Simulation summary

Formula & Space group & Method & Remark & Intrinsic conductivity per unit relaxation time (σ/τ) at T = 600 K [×10¹⁸ per Ω m s] & Intrinsic conductivity per unit relaxation time (σ/τ) at T = 900 K [×10¹⁸ per Ω m s] \\
\hline
TiZr$_2$Mg$_3$N$_6$ & C2/m, No. 12 & r2SCAN + SOC & The undoped crystal's own electrons and holes change the coefficient by 10 μV/K or more up to 10¹⁸ per cm³ at 900 K, and the second set's often at heavier doping and lower temperature too. Those values hang on the gap, and on giving electrons and holes the same relaxation time. r2SCAN usually makes a gap too narrow. HSE06 gives these bands a gap of 1.72 eV & 0.00022 & 0.016 \\